{"compound": "Si(001) with an overlayer of SiO2", "system": "Si atom (bonded to 1 Cl at 2.06 Å and 3 Si at 2.32 to 2.41 Å; bonded to the added Cl; 0.8 Å into the Si from the interface) at a Si dangling bond (backed by three Si, a model of the Pb1 centre) with added Cl (charge 0; at the interface) in a stack", "method": "HSE06 hybrid DFT", "remark": "one small model of the interface", "intrinsic-atomic-orbital (IAO) charge of Si (ground state) [e]": 0.21}